Calculated properties

According to r2SCAN, the (110) β-lithium metagallate surface has a surface energy of 1.40 J/m². According to r2SCAN+rVV10, PtNb8Se20 in C2/m has a largest atomic moment of 0.34 μB, a magnetisation of 0.00 T, a size of the spin polarisation at Fermi level of 0.00 % and a lead of parallel spins over the best other order of -4 meV per magnetic atom. According to PBEsol, BaLa5Te8 in I-4 has a formation energy of -1.65 eV per atom. At the HSE06 level, spinel cadmium aluminum oxide shows a calculated least direct gap of 4.52 eV. According to PBEsol, the (110) surface of TaNb2O6 in P42/mnm has a surface energy of 1.09 J/m². At the the study of adsorption in HSE06+D4 (starting from r2SCAN+rVV10's structures) level, the (001) Ba3ScSb3 surface in P2_1/c (remark: at this coverage) shows an adsorption energy of OH by HSE06+D4 of -0.85 eV. According to r2SCAN, V_N^0 in Y4ZrN5 in I4/m has a change of the net moment by a vacancy of 0.00 μB. At the r2SCAN level, Nb2Mn3Si in P63/mmc (remark: the magnetic order is undecided) shows a net magnetic moment of 0.00 μB per atom. According to r2SCAN, Hg2GeSiP4 in I-4 (remark: no self-trapped carrier was found) has a hole self-trapping energy of 0.00 eV. According to r2SCAN (on a learned potential's structures, which DFT didn't relax again where its forces were small, with any size correction from that potential's own relaxations), Zn2GeSiN4 in Pmn2_1 (ion: Cu, by: interstitial, directions: 1) has a migration barrier for interstitial Cu along the easiest path of 0.478 eV. At the HSE06 level, gallium sesquiselenide in P-3m1 shows a calculated least direct gap of 0.66 eV. When Ga2Se3 (α, sphalerite, F-43m) is measured, the smallest direct gap is 2.1 eV. At the r2SCAN+rVV10 level, Th3Al4 in Immm (remark: the magnetic order is undecided) shows a net magnetic moment of 0.16 μB per atom. According to r2SCAN, Fe8Co2Ga in C2/m has a bulk modulus of 175 GPa. According to r2SCAN+rVV10, the (100) SrInBi2 surface in P4/mmm (remark: perhaps lowered by a distortion) has a surface energy of 0.56 J/m². At the HSE06 level, GeMoO4 in C2/m shows a net magnetic moment of 0.00 μB per atom. At the r2SCAN level, Zn2Al2S5 in C2 shows a shear modulus of 32 GPa and a Young's modulus of 81 GPa.